DFT results

According to vdW-DF3-opt2, RuTa4Te4 (Ibam) has a D_calc of 9.34 g/cm^3, a ΔE vs. competing phases of 65 meV per atom and a total DOS at the Fermi energy of 0.70 per eV per atom.